| Crystal | Symmetry | Case | Theory | Remark | Result |
|---|---|---|---|---|---|
| intermetallic ScZrTiAl(100) surface | No. 129 | 10.4 Å film | r2SCAN+SOC | - | N(E) within ~0.2 eV of EF 1.192 states/eV per atom |
| MoTe₂ (molybdenum telluride) | - | Al atom occupying a Mo lattice site in a sheet, 1 in 12 | r2SCAN meta-GGA | - | electron affinity (EA) 4.8 eV |
| Sc₅Si₆ (scandium silicide) | No. 10 | Zr atom occupying a Sc lattice site (site 2 of 3), 1 in 20 | DFT (PBEsol) | - | ΔE_sub -0.2 eV |
| InClBr₂ | No. 5 | two-dimensional (2D) nanosheet, 1 layer | DFT-LDA | - | electron affinity (EA) 4.6 eV |
| YbOBr | P4/nmm | sheet, 2 layers | r2SCAN+D3(BJ) | - | work function 7.1 eV |
| TaPt₃Se₈ (tantalum platinum selenide) | No. 164 | Cl atom occupying a Se lattice site (site 2 of 4), 1 in 24 | r2SCAN+D3(BJ) | - | N(E) within ~0.4 eV of EF 0.338 states/eV per atom |
| ordered Sn₀.₂Si₀.₈C | No. 8 | Ge atom occupying a Si lattice site (site 1 of 4), 1 in 12 | AM05 | doubtful: it includes the strain energy of another functional's geometry | ΔE_sub 1.4 eV |
| Ba₂HfSe₄ (barium hafnium selenide) | No. 139 | (100) slab, 7.7 Å film | HISS | - | electron affinity (EA) 3.0 eV |
| Nb₂CuCS₂(112̄0) surface | No. 156 | 10.0 Å film | DFT-LDA | - | work function 4.6 eV |
| Ga₃AlN₃As | No. 8 | Si atom occupying a Ga lattice site (next to 4 N), 8.33% Si | DFT (PBEsol) | - | N(E) within ~0.4 eV of EF 0.106 states/eV per atom |
| InSb₂Se₃ | No. 164 | As atom occupying a Sb lattice site (3-fold site), 1 in 12 | r2SCAN+D3(BJ) | - | cell parameter a 4.029 Å; unit-cell parameter c 23.21 Å; mean distance between the dopant and its 3 nearest neighbours 2.669 Å; per-atom volume change ΔV/V0 -1.016 % |
| La8CuSn2 | P-1 | (010) surface, 19.3 Å film | SG4 | doubtful: it includes the strain energy of another functional's geometry | specific surface energy 1.0 J/m^2 |